Calculated properties

compound	case	method	remark	lower bound on log10(r_uptake on Cu(111) / r_uptake on SiO2) at 150 °C	lower bound on log10(r_uptake on Cu(111) / r_uptake on SiO2) at 250 °C	lower bound on log10(r_uptake on Cu(111) / r_uptake on SiO2) at 350 °C	log10(uptake rate on Cu(111) / uptake rate on SiO2) at 150 °C, upper limit	log10(uptake rate on Cu(111) / uptake rate on SiO2) at 250 °C, upper limit	log10(uptake rate on Cu(111) / uptake rate on SiO2) at 350 °C, upper limit
bare Cu(111) versus amorphous SiO2 with 4.1 OH per nm²	initial uptake of tetrakis(dimethylamido)zirconium after the inhibitor acetylacetone (enol) (100 Pa; a full layer wherever it stays), precursor at 10 Pa	transition-state theory on r²SCAN+rVV10 (no better than guessing on published processes)	this method missed its lab check on sticking probabilities; first steps on ideal surfaces, not a film's selectivity; one patch of a glass that a learned potential made; the limits are for a further step that takes 1 s or no time; the slab has a lower form; this approach missed its lab check on selectivity; uptake on Cu(111) may be too high; uptake on SiO2 may be too high	-15.7	-16.8	-17.5	-2.7	-3.7	-4.4